Q: What does r2SCAN+rVV10 give for the reaction O-GaMe2* + H2O → O-GaMe(OH)* + CH4 (co-reactant's ligand exchange; following O-H* + GaMe3 → O-GaMe2* + CH4; the grafted Ga is bonded to one O and one OH of the surface) on (0001) surface of α-Al2O3, hydroxylated with 15.3 bridging OH per nm² (slab area 1.37 nm² per cell) (remark: not checked against measurements)?
A: The energy of the separated products relative to the separated reactants is -0.82 eV, the overall reaction energy at the most favourable site found (isolated reactants → isolated products) is -1.19 eV, the reaction energy ΔE_r before product desorption, referenced to the separated reactants is -1.06 eV and the energy required to desorb the gaseous product is 0.24 eV.

Task: estimate the ωB97M-V//r2SCAN+rVV10 result for the ligand transfer F* + Si(CH3)3(NMe2) → NMe2* + SiF(CH3)3, which hands NMe2 to the added Al atom (originally bonded to 5 F) on α-AlF3(01-12) carrying one AlF3 adspecies (1.92 nm^2 surface supercell) (remark: not checked against measurements; the product has a lower form).
Answer: net reaction energy including product desorption, relative to the separated reactants 0.91 eV and energy change on desorption of the gaseous product 1.70 eV

Task: estimate the RPBE//rev-vdW-DF2 result for the reaction CH3CH2I* → C2H5* + I* on Rh(111) precovered with 1.3 hfac per nm² (1.57 nm² cell, hfac: hexafluoroacetylacetonate) (remark: not checked against measurements).
Answer: ΔE_r (each adsorbed species calculated separately) -0.98 eV

Q: What does optB88-vdW//rev-vdW-DF2 give for Al(C2H5)Cl2(a) → AlCl2(a) + C2H5(a) at the Al-terminated Ni2Al3(10-11) surface (remark: this method puts whole depositions too far uphill)?
A: The ΔE_r (each adsorbed species calculated separately) is 0.24 eV.

Task: estimate the r2SCAN+rVV10 result for the reaction CH3* → CH2* + H* (decomposition of an adsorbed fragment; the group's H moves to a surface Ge atom that is three or more bonds from its site) at the two atoms of one dimer (Ge-CH3 and Ge-H) on clean Ge(001)-(2×1) apart from the reaction site (periodic surface cell, 2.56 nm²) (remark: not checked against measurements; other bonds change too).
Answer: energy change of the reaction 0.92 eV

Q: What does optB88-vdW//rev-vdW-DF2 give for the reaction Al(CH3)2* → Al(CH3)* + CH3* on Co(0001) (remark: this method puts whole depositions too far uphill)?
A: The ΔE_r (each adsorbed species calculated separately) is -0.44 eV.

Q: What does r2SCAN+rVV10//rev-vdW-DF2 give for the decomposition of HCHO* to HCO* + H* over Mo(110) in the presence of coadsorbed cyclopentadienyl (Cp) at 2.3 nm⁻² (cell cross-section 1.75 nm^2) (remark: not checked against measurements)?
A: The ΔE_r (each adsorbed species calculated separately) is -0.49 eV.

Q: What does r2SCAN+rVV10 give for the reaction P-O + CH3OH → P-OCH3 + H-O of one molecule with one P-O bond in BPSG with an atomic ratio B:P:Si = 3:2:14 (modeled as Si28B6P4O75) (for one 1.59 Å bond taken as typical, with O (linking 1 P and 1 Si at 129°) displaced from the attacked P (4-fold coordinated by O)) (remark: this method missed its lab check on reaction energies; the glass is a bond-switching model)?
A: The E(product) − E(empty glass) − E(free molecule) is -0.04 eV.